Calculated properties

ordered Ga0.5In0.5As0.5P0.25Sb0.25 (P2) by optPBE-vdW -> formation energy from the elements -0.20 eV/atom